DFT results

| Compound | Space group | Case | Method | Remark | Result |
|---|---|---|---|---|---|
| tetragonal Na2ZnSi5 | I-42d | - | r2SCAN+rVV10 | - | magnetic moment per atom 0.00 μB per atom |
| monoclinic Rb4AsBr3 | P21 | - | r2SCAN+rVV10 | - | bulk modulus B_0 12 GPa |
| tetragonal Na2NdPd2 | P4/mbm | - | r2SCAN meta-GGA | 4f moments left out | magnetic moment per atom 0.00 μB per atom |
| perovskite potassium magnesium fluoride | Pm-3m | (100)-oriented surface | r2SCAN+rVV10 | - | γ_surf 0.71 J/m2 |
| rhombohedral Na2Hf6N7 | R-3m | - | r2SCAN+rVV10 | - | E_f -1.63 eV per atom |
| hexagonal HfTiCu | P63/mmc | - | r2SCAN meta-GGA | - | shear modulus G 39 GPa; Young's modulus 106 GPa |
| trigonal Ga2Al4O9 | P3c1 | neutral O vacancy, O-rich | HSE06 hybrid DFT | - | defect formation energy 5.62 eV |
| hexagonal MgB16N16 | P-6m2 | - | r2SCAN meta-GGA | - | magnetic moment per atom 0.00 μB per atom |